Calculated properties

LiLaPtSn (F-43m), Pd substituting for Pt, 1 in 8
functional: r2SCAN+SOC
substitution energy E_sub: 0.32 eV

monoclinic Sc2PtRh7In6 (Pm)
functional: PBEsol
remark: doubtful: the cells may differ in a second way, such as a distortion that only some of them made, so their differences needn't come from the stated change
density of states N(E) averaged over approximately EF ± 0.4 eV: 0.344 states/eV per atom

orthorhombic PdPtSi4 (Fdd2)
functional: HSE06
average volume per atom: 15.7 Å³/atom

Cu2CdSnS3Se (Cm), Al substituting for Sn, 1 in 4
functional: r2SCAN+D3(BJ)
calculated largest spacing between adjacent energy levels near the Fermi level: 0.502 eV
calculated ε(lowest unoccupied) − ε(highest occupied): 0.000 eV